Computed values

Q: What does ωB97M-V//ωB97X-D3(BJ) give for the gas-phase protolysis MoCp(CO)2(NO) + HCOOH → Mo(HCOO)(CO)2(NO) + CpH (remark: this method missed its lab check on transition metals' reaction enthalpies)?
A: The reaction enthalpy at 298 K is 95.0 kJ/mol, the Gibbs energy of reaction at 100 °C and 1 bar is 91.4 kJ/mol, the Gibbs energy of reaction at 200 °C and 1 bar is 90.3 kJ/mol, the Gibbs energy of reaction at 300 °C and 1 bar is 89.3 kJ/mol and the Gibbs energy of reaction at 400 °C and 1 bar is 88.3 kJ/mol.

Task: estimate the ωB97M(2)//PBE0-D3(BJ) result for the gas-phase reaction AlHCl2 → AlCl2 + H (remark: not checked against measurements).
Answer: reaction enthalpy at 298 K 351.6 kJ/mol